Formula & System & Theory & Remark & Barrier to permeation (highest point of the easiest path through the glass, relative to the free gas) [eV] & Barrier to diffusion (highest point of the easiest path through the glass, relative to the lowest site) [eV] \\
\hline
densified SiO$_{2}$ glass & one H2 molecule, at one cell's bottleneck, in a ring of 6 Si and 6 O atoms, centred 1.82 Å from the nearest atom of the undisturbed glass, closest contact H to O 2.25 Å & PBE0-D3(BJ) on r²SCAN+rVV10 geometries & not checked against measurements; the glass is a bond-switching model & 0.68 & 0.79 \\
porous carbon-doped oxide (SiCOH) with a methyl-to-silicon ratio of 2:3 (Si$_{27}$C$_{18}$O$_{45}$H$_{54}$ supercell) & one Cl2 molecule, at one cell's bottleneck, centred 2.9 Å from the nearest atom of the undisturbed glass, closest contact Cl to H 3.04 Å & PBE0-D3(BJ) on r²SCAN+rVV10 geometries & not checked against measurements; the glass is a bond-switching model; for the intact gas, which may also react with the glass; what the saddle joins is unconfirmed; one of the path's saddles is unconfirmed, so the barrier may be too low; the top is approximate, as no saddle converged & -0.28 & 0.13 \\